First-principles data

When InGaSSe [R3m] (-3% biaxial strain in the (0001) plane) is calculated with HSEsol, the computed energy band gap is 1.86 eV.

When Ga2SbTe2Se2 [Cm, No. 8] is calculated with r2SCAN, the computed energy band gap is 0.00 eV.